Calculated properties

Cu4O2SSe [P2, #3] (m/n superlattice, m = 1, n = 1) was studied in MS2 (remark: doubtful: it includes the strain energy of another functional's geometry), where its formation enthalpy equals -0.2 eV/atom.
Within LDA, PbSSnTe [R3m, #160] (remark: doubtful: it includes the strain energy of another functional's geometry) is found to have a formation enthalpy of -0.4 eV/atom.